1. H2Si3O5 (Ama2): HSE06 computed bandgap 8.21 eV
2. CaY2Br6 (C2/m): HSE06 computed bandgap 1.05 eV
3. Cr4Ru3Pt9 (I4/mmm): PBE computed bandgap 0.00 eV
4. YThB8 (Cmmm): r²SCAN computed bandgap 0.00 eV